Calculated properties

We ran r2SCAN on an O atom (bonded to 3 Ga and 1 Zn; 2.70 Å from the defect) at an O vacancy (charge 0; the missing O was bonded to 3 Ga; nearest metals Ga at 1.5 Å, Ga at 1.9 Å, Ga at 2.2 Å, Ga at 3.1 Å and Zn at 3.4 Å) in amorphous Ga-Zn-O with Ga:Zn = 2:1 (remark: not checked against measurements; a learned potential made the glass; includes a lasting rearrangement of the glass; with the core hole its sign may differ) and found that its initial-state O 1s binding energy relative to the average for oxygen in the defect-free film is -0.22 eV and its O 1s binding energy shift in the initial-state approximation, relative to the same atom without the defect is -0.34 eV.

We ran PBEsol on a 4-atom Zn cluster on Si(111), with one CH3 on each top Si atom (unreacted with the surface) (remark: the same calculation in r2SCAN+rVV10 missed its lab check) and found that its heaped or upright minus flat-lying energy difference is -0.62 eV.

We ran DD-RSH-CAM on Bi on Al's site in InAl3As4 (P-43m) (an ordered alloy) and found that its Bi–As nearest-neighbour bond length for charge +2 is 2.68 Å and its off-center distance of the Bi dopant, charge state +2 is 0.00 Å.

We ran DD-PBE0 on HSE06 geometries on the Nb_Zr defect in monoclinic ZrO2 (charge 0, spin 1/2, about C1 symmetry, nucleus: Zr with 7 O at 2.05 to 2.28 Å, 3.43 Å from the atom with the most spin) (remark: hardly checked against measurements for such a metal; the isotropic part lacks core polarization) and found that its anisotropic component (A∥ − A_iso)/2 of the ⁹¹Zr hyperfine tensor is -0.59 MHz.

When the band of the symmetric N-H stretch of weakly hydrogen-bonded NH2 bonded to Si (one mode per cell) at the reacting site before the step N-HfCl(NH2)2* + NH3 → N-Hf(NH2)3* + HCl (earlier: HfCl4 binds at N-H and loses Cl as HCl, then NH3 replaces the grafted group's Cl with NH2, releasing HCl (twice)) on β-Si3N4(0001) with 6.0 NH2/nm² and 6.0 NH/nm² (1.5 nm² cell) is calculated with PBEsol (remark: not checked against measurements; rough, from few k-points), the IR band intensity per simulation cell (sum over both field directions parallel to the surface) is 160 km/mol.

We ran r²SCAN ΔSCF on an O atom (neighbours Ga at 1.85 Å (which has 4 O), Zn at 1.93 Å (5 O), Zn at 1.93 Å (4 O)) in non-crystalline In–Ga–Zn oxide with [In]:[Ga]:[Zn] = 1:1:4 (defect-free, quenched sample 5) (remark: not checked against measurements; a learned potential made the glass) and found that its O 1s core-level binding energy shift relative to the O average in the defect-free film is 0.14 eV.

When the Mo_Ga defect in GaN (charge +1, spin 1, about C3v symmetry, nucleus: Ga with 4 N at 1.93 to 1.99 Å, 3.17 Å from the atom with the most spin, mean of 3 alike) is calculated with r²SCAN on HSE06 geometries, the ⁶⁹Ga quadrupole coupling constant is 16.0 MHz and the net unpaired spin inside the atomic Voronoi polyhedron is 0.012 electrons.

We ran rev-vdW-DF2 on the band of the O-H stretch of weakly hydrogen-bonded OH bonded to Ga and In (one mode per cell) at the reacting site after the step O-H* + SiH3(NiPr2) → O-SiH3* + HNiPr2 on amorphous InGaZnO4 surface with 6.9 OH groups per nm² (1.2 nm² cell) (remark: such values missed their lab check in r2SCAN+rVV10; one small patch, and a learned potential made the glass; the product may have lower forms) and found that its harmonic frequency is 3545 cm^-1.

We ran optB88-vdW//rev-vdW-DF2 on Zn(C2H5)2* → Zn(C2H5)* + C2H5* on Mo(110) precovered with 8.0 Cl atoms/nm² (1.12 nm² cell) (remark: the same calculation in rev-vdW-DF2 missed its lab check on clean surfaces' barriers; the saddle has no imaginary mode on a rigid slab; the layer rearranges into a higher form than its reference, and a lower one may exist) and found that its transition-state energy relative to the gas-phase reactant is -0.27 eV and its coverage-induced shift of the transition-state energy from its clean-surface value, both relative to the gas phase is 1.42 eV.

When the ligand transfer F* + Si(CH3)3(NMe2) → NMe2* + SiF(CH3)3, which hands NMe2 to a top Hf atom (originally bonded to 5 F and 3 O) on F-terminated m-HfO2(-111) (18.3 F nm⁻²) (1.31 nm² cell) is calculated with rev-vdW-DF2//r²SCAN+rVV10 (remark: r2SCAN+rVV10 missed its lab check on barriers; a lower path may exist; the starting site has a lower form; the surface is metastable, as it has a lower form), the Ea from the adsorbed state is 1.10 eV, the relative energy of the transition state, with the separated reactants as zero is 0.62 eV, the reverse barrier from the adsorbed products is 0.92 eV and the max_(i<j) (Ej − Ei) along the reaction path, including desorption is 1.10 eV.

We ran r2SCAN on Ge solute at the (21-31) twin boundary in hexagonal close-packed Ru (one solute atom per 0.93 nm²) (remark: only its sign was checked against measurements; the host has moments that may be an artifact) and found that its Rice-Wang strengthening energy per solute atom (positive = strengthening, negative = embrittling), solute left at its as-cleaved site is -1.33 eV and its change in work of separation per unit area (solute left in its as-cleaved position) is -0.23 J m-2.

When an In atom (bonded to 6 O; 3.90 Å from the defect) at an O vacancy (charge +2; the missing O was bonded to 2 In, 1 Ga and 1 Zn; nearest metals Zn at 2.2 Å, Ga at 2.3 Å, In at 2.5 Å, In at 2.5 Å and Ga at 3.2 Å) in non-crystalline In–Ga–Zn oxide with [In]:[Ga]:[Zn] = 4:1:1 is calculated with LAK on r²SCAN geometries (remark: such values missed their lab check, which had only other elements; a learned potential made the glass; includes a lasting rearrangement of the glass), the ¹¹⁵In nuclear quadrupole coupling constant (C_Q) is -186 MHz.

When Si substituting for Se in free-standing monolayer 1T-ZrSe2 is calculated with rev-vdW-DF2 (remark: depends on the cell's size; a carrier spreads over the cell; a lower bound, as the guest's own compounds aren't counted; not checked against measurements), the formation energy in charge state 0, Zr-rich conditions, with Si in equilibrium with diamond-structure Si is 1.61 eV and the formation energy in charge state 0, Se-rich conditions, with Si in equilibrium with diamond-structure Si is 3.56 eV.

When C-site B at the C core of the 90° Lomer dislocation in SiC (F-43m) (Burgers vector 1/2⟨110⟩, line along ⟨110⟩, glide plane (001), core structure: 5/7 ring, one defect per 12.3 Å of line) is calculated with HSE06 on r²SCAN geometries (remark: the same calculation in r2SCAN missed its lab check in Si; the crystal between the cell's cores is strongly sheared), the defect–dislocation binding energy at midgap EF, q = 0 at the core and q = -1 in the bulk, positive for attraction is 1.09 eV, the Eb to the dislocation (q = +1, Eb > 0 attractive) is 2.19 eV, the Eb to the dislocation (q = 0, Eb > 0 attractive) is 1.53 eV and the Eb to the dislocation (q = -1, Eb > 0 attractive) is 1.04 eV.

When a surface Ge atom (bonded to 3 Ge, and to Ti of the adsorbate; 0.3 Å below the adsorbate-free surface's top heavy atom) beside intact adsorbed Ti(NMe2)4 on Ge(100)-p(2×2) (clean, buckled dimers) (coverage 0.78 per nm²) is calculated with HSE06 ΔSCF on r²SCAN+rVV10 geometries (remark: its lab check passed, but had no case like this; a 3p hole stands in for the 3d one), the Ge 3d5/2 binding energy (referenced to the vacuum level of the adsorbate-free surface, calibrated to one measured line) is 33.27 eV and the Ge 3d5/2 core-level shift with respect to the substrate line is -0.55 eV.

We ran r²SCAN + harmonic transition-state theory on a Ge dangling bond (backed by three Ge) near the interface of GeO2 on Ge(001) (0.9 Å into the Ge from interface 1, total charge +1, reaction: Ge-H → bare Ge + H in a nearby bond) (remark: one path at one site in one model; a carrier stays in the bands, so the reacting atoms have another charge; only H's modes are counted; no tunnelling; not checked against measurements) and found that its KIE (kH/kD) of the forward reaction at 125 °C is 1.8, its KIE (kH/kD) of the forward reaction at 400 °C is 1.6, its H/D KIE for the reverse step at 125 °C is 1.5 and its H/D KIE for the reverse step at 400 °C is 1.4.